| Crystal | Case | Method | Remark | Result |
|---|---|---|---|---|
| aqueous Si-Si cleavage reaction between HF and the SiH2(OH)-Si(OH)3 cluster model of silicon | 1 M etchant, 3 more waters treated explicitly, associative channel | ωB97M-V/SMD//B3LYP-D4 | this method missed its lab check; in ωB97M-V/SMD it lies below a neighboring minimum, so is no barrier from that side | Gibbs energy of the third transition state relative to the separated reactants (3 H transfers, 25 °C) 66.9 kJ/mol |
| the aqueous cleavage of the Si-N bond of Si(NH2)2F-NHSiH3 (a cluster model of silicon nitride) by HF with H3O⁺ | 3 further explicit waters, etchant at 1 mol/L, its parts already together, associative path | LC-ωPBE-D3(BJ)/SMD//B3LYP-D4 | this method missed its lab check; in ωB97M-V/SMD it lies below a neighboring minimum, so is no barrier from that side | Gibbs energy of the third transition state relative to the separated reactants (H transfer, 25 °C) -107.9 kJ/mol |
| aqueous-phase scission of the silicon–germanium bond in Si(OH)3-GeH3 (a molecular model for SiGe) by HF | 1 M etchant, 3 more waters treated explicitly, associative channel | PBE0-D3(BJ)/SMD//B3LYP-D4 | this method missed its lab check; in ωB97M-V/SMD it lies below a neighboring minimum, so is no barrier from that side | Gibbs energy of the third transition state relative to the separated reactants (H transfer, 25 °C) 27.0 kJ/mol |
| the aqueous cleavage of the Si-Si bond of SiH2(OH)-SiH3 (a cluster model of silicon) by F⁻ | 3 further explicit waters, etchant at 1 mol/L, associative path | PBE0-D3(BJ)/SMD//B3LYP-D4 | this method missed its lab check; in ωB97M-V/SMD it lies below a neighboring minimum, so is no barrier from that side | Gibbs energy of the third transition state relative to the separated reactants (H transfer, 25 °C) 44.7 kJ/mol |
| HF2⁻-mediated Si–Ge bond scission in the SiGe model cluster Si(OH)3-GeH3 in water | 1 M etchant, 3 more waters treated explicitly, associative channel | PBE0-D3(BJ)/SMD//B3LYP-D4 | this method missed its lab check; in ωB97M-V/SMD it lies below a neighboring minimum, so is no barrier from that side | Gibbs energy of the third transition state relative to the separated reactants (H transfer, 25 °C) 12.8 kJ/mol |
| aqueous SiH(SiH3)2-H + OH⁻ reaction (Si-H cleavage, Si cluster model) | 1 M etchant, 3 more waters treated explicitly, associative channel | DLPNO-CCSD(T)/CBS//B3LYP-D4 plus ωB97M-V/SMD solvation | this method missed its lab check; in ωB97M-V/SMD it lies below a neighboring minimum, so is no barrier from that side | Gibbs energy of the third transition state relative to the separated reactants (H transfer, 25 °C) 62.4 kJ/mol |
| the aqueous cleavage of the Si-H bond of Si(GeH3)2(OH)-H (a cluster model of SiGe) by OH⁻ | 3 further explicit waters, etchant at 1 mol/L, associative path | ωB97M-V/C-PCM//B3LYP-D4 | this method missed its lab check; in ωB97M-V/SMD it lies below a neighboring minimum, so is no barrier from that side | Gibbs energy of the third transition state relative to the separated reactants (H transfer, 25 °C) 15.8 kJ/mol |
| H2F3⁻-mediated Si–O bond scission in the SiO2 model cluster SiF3-OSi(OH)3 in water | 1 M etchant, 3 more waters treated explicitly, associative channel | r²SCAN-D4/SMD//B3LYP-D4 | this method missed its lab check; in ωB97M-V/SMD it lies below a neighboring minimum, so is no barrier from that side | Gibbs energy of the third transition state relative to the separated reactants (H transfer, 25 °C) -43.7 kJ/mol |